Calculated properties

Task: estimate the r2SCAN molecular dynamics result for the recoil ejection of SiO from the surface of Si<sub>0.5</sub>Ge<sub>0.5</sub>(100)-(2×1) with one H per dimer atom plus 13.1 additional O per nm² (collective kick of the SiO unit (shared ligands in) along the surface normal, outward, 3 Si–O and 1 O–Si bonds to the surface, Si at −4.83 Å relative to the highest atom, 1.22 nm² cell, 0 K, one 22.4 eV trajectory).
Answer: upward displacement of the SiO after 5.53 fs 0.53 Å, upward displacement of the SiO after 11.58 fs 1.04 Å, upward displacement of the SiO after 18.76 fs 1.52 Å, upward displacement of the SiO after 28.63 fs 2.08 Å, upward displacement of the SiO after 38.99 fs 2.56 Å and upward displacement of the SiO after 50.54 fs 3.02 Å